Simulation summary

At the DD-r²SCAN level, Mo on Ga's site in beta-Ga2O3 (space group C2/m) (on the Ga site with 6 O neighbours at a mean 2.00 Å, net spin 2 μB at charge +1 and 3 μB at charge 0) (remark: such values missed their lab check) shows a vertical emission energy if radiative (electron capture at charge +1) of 0.85 eV and a vertical photoionization energy (electron release from charge 0) of 2.95 eV. According to DD-r²SCAN, the (Sc_Hf + V_O) complex in monoclinic hafnium oxide (on the O site with 3 Hf neighbours at a mean 2.08 Å, net spin 1 μB at charge 0 and 0 μB at charge -1, in a metastable form at charge -1) (remark: the host also self-traps holes; such values missed their lab check) has a vertical emission energy if radiative (hole capture at charge -1) of 4.08 eV and a vertical photoionization energy (hole release from charge 0) of 6.06 eV.